First-principles data

(10-10) In3Pd2Ca3Ge surface in P-62m, slab thickness = 13.1 Å; r²SCAN+D3(BJ)-ATM; D(E) averaged from about 0.2 eV below to about 0.2 eV above E_F 0.344 states/eV per atom
MoNb2Hf in P4/mmm; DFT (LDA); D(E) averaged from about 0.2 eV below to about 0.2 eV above E_F 1.227 states/eV per atom; average Fermi velocity 4.147 10⁵ m/s
(001) Ni2Ir surface in I4/mmm, slab thickness = 20.6 Å; hybrid DFT (HSE06); D(E) averaged from about 0.2 eV below to about 0.2 eV above E_F 0.983 states/eV per atom
(110) Al3ZnNi4 surface in P4/mmm, slab thickness = 10.1 Å; HSE12; D(E) averaged from about 0.2 eV below to about 0.2 eV above E_F 0.367 states/eV per atom